Computed values

At the PBE0-D3(BJ) on r2SCAN+rVV10 geometries level, the reaction Si-N + CH3OH → Si-OCH3 + H-N of one molecule with one Si-N bond in hydrogenated amorphous silicon nitride (SiN:H) with 20% H (modelled as Si44N62H26) (at one 1.76 Å bond picked as typical, with the attacked Si bonded to 4 N, and the leaving N to 3 Si at angles of 120° and 122° to the bond) (remark: the glass is a bond-switching model) shows a calculated Γ-point band gap of the cell before the molecule is introduced of 6.19 eV and a calculated Γ-point electronic gap of the cell in the initial state (molecule in place, not yet reacted) of 6.10 eV.
At the HSE06 level, vacant O site in amorphous In–Ga–Zn oxide (In:Ga:Zn = 1:3:6) (sample-averaged value) (remark: a learned potential made the glass; not checked against measurements; the RPA puts such levels lower in energy) shows an EC − ε(+2/0) with each charge state at its lowest-energy site of 0.05 eV.